{"compound": "Ba4Pt3Zn", "space_group": "Pmm2", "method": "r²SCAN", "bulk elastic modulus [GPa]": 36}
{"compound": "orthorhombic CaYNi2", "space_group": "Amm2", "method": "r²SCAN", "bulk elastic modulus [GPa]": 56}
{"compound": "Ca2AlTiO5", "space_group": "Cc", "method": "r²SCAN+U", "bulk elastic modulus [GPa]": 132}
{"compound": "tetragonal Mg3Ag2Ga", "space_group": "P4/mmm", "method": "r²SCAN", "bulk elastic modulus [GPa]": 65}
{"compound": "tetragonal LuFe2B2", "space_group": "I4/mmm", "method": "r²SCAN", "bulk elastic modulus [GPa]": 195}
{"compound": "orthorhombic Sc4BSe3", "space_group": "Cmmm", "method": "r²SCAN", "bulk elastic modulus [GPa]": 91}
{"compound": "cubic Na3As", "space_group": "Fm-3m", "method": "r²SCAN", "bulk elastic modulus [GPa]": 28, "experimental value": "Na3As (α, P63/mmc): bulk modulus = 24.5 GPa"}
{"compound": "FeNi2PdN", "space_group": "P4/mmm", "method": "r²SCAN", "bulk elastic modulus [GPa]": 214}
{"compound": "Hf5AlSn2", "space_group": "I4/mcm", "method": "r²SCAN", "bulk elastic modulus [GPa]": 123}
{"compound": "orthorhombic SrMgO2", "space_group": "Pnma", "method": "r²SCAN", "bulk elastic modulus [GPa]": 66}
{"compound": "cubic Ir2ZnAl", "space_group": "Fm-3m", "method": "r²SCAN", "bulk elastic modulus [GPa]": 245}
{"compound": "L1₂-ordered Pt3Ag", "method": "r²SCAN", "bulk elastic modulus [GPa]": 223}